Calculated properties

Compound; System; Functional; Remark; Result
oxygen interstitial defect in a-Ga-Zn-O, Ga/Zn = 5/1; at a site where it rests at charge 0 as a peroxide ion, with O bonded to Ga at 1.89 Å, and O bonded to Ga at 1.93 Å, Ga at 1.96 Å, Fermi level at the conduction band minimum, against ½O2; HSE06 (relaxed in HSE06); "a learned potential made the glass; not checked against measurements, and a related check on crystals missed; one site in one model; a lower form of another sort isn't counted"; defect formation energy, q = -1 0.08 eV
N replacing Si near the interface of SiO2 on Si(001); 1.5 Å into the Si from interface 2, at a site bonded to 2 O + 2 Si, Fermi level at the VBM of Si, against N2 molecules and Si; r2SCAN; "one site in one model; a nearby site is lower; a lower state of another sort isn't counted; not checked against measurements"; formation energy (q = -3) 6.92 eV
Si_Ga defect near the interface between amorphous Al2O3 and the amorphous InGaZnO4 beneath it; 0.3 Å into the amorphous InGaZnO4 from interface 2, at a site bonded to 5 O, Fermi level at the VBM of amorphous InGaZnO4, against Si and α-Ga; HSE06; "one site in one model; not converged with the cell's size; a hybrid's energy for a metal is a doubtful reference; not checked against measurements"; formation energy (q = +2) -5.71 eV
Al/Cu-terminated θ-CuAl2(101) with adsorbed cyclo[CCCH2CCHCHCHCH]; -; rev-vdW-DF2; this method missed its lab check; E_f (vs. CH4(g), H2(g)) 10.41 eV
O vacancy near the interface between amorphous HfO2 and monolayer MoS2, HfO2 on top; a-HfO2, distance to interface 2: 4.3 Å, site coordination: 4 Hf, EF = E_VBM(ML MoS2), reference: O2 molecule; HSE06+D3(BJ); "one site in one model; includes a wider rearrangement of the stack; not converged with the cell's size; a lower structure may be missing; not checked against measurements"; formation energy (q = +2) -0.66 eV
adsorbed AlCl2 on Rh(111) with preadsorbed AlCl at 9.9 per nm²; in-plane cell area 1.01 nm²; optB88-vdW//rev-vdW-DF2; "the same calculation in rev-vdW-DF2 missed its lab check on clean surfaces; an adsorbed state may be short-lived"; E_form (ref. Al(s), HCl(g), H2(g)) -2.83 eV
SiH2CH3 adsorbed on Si-terminated IrSi(011) (axes b < a < c) with 5.1 F per nm² adsorbed beforehand; in-plane cell area 1.57 nm²; RPBE//rev-vdW-DF2; the same calculation in rev-vdW-DF2 missed its lab check on clean surfaces; "formation energy E_f with respect to gaseous CH4, SiH4 and H2 -0.55 eV; change in E_ads with respect to the pristine surface (positive = less strongly bound) 0.02 eV"
interstitial O in amorphous Ga-Zn oxide (Ga:Zn = 1:2); at a site where it rests at charge 0 as a peroxide ion, with O bonded to Zn at 1.96 Å, Ga at 1.98 Å, and O bonded to Ga at 1.89 Å, Zn at 2.08 Å, Fermi level at the conduction band minimum, against ½O2; HISS; "a learned potential made the glass; not checked against measurements, and a related check on crystals missed; one site in one model"; "defect formation energy, q = 0 1.14 eV; defect formation energy, q = -2 -3.08 eV"